{"compound": "HfAl2O5 glass", "system": "reaction Hf-O + HCl → Hf-Cl + H-O of one molecule with one Hf-O bond, one representative 2.27 Å Hf–O bond, attacked Hf bonded to 7 O, leaving O bonded to 3 Al and 1 Hf at 79°, 100° and 125° to the bond, product state", "method": "r²SCAN+rVV10", "remark": "a learned potential made the glass; other bonds change too; the molecule falls apart with no barrier", "distance between the attacked Hf and the leaving O [Å]": 3.40, "Hf–Cl_mol distance at the attacked Hf [Å]": 2.56, "distance between the attacking molecule's chlorine and the transferring hydrogen [Å]": 2.92, "r(leaving O···transferred H) [Å]": 0.99}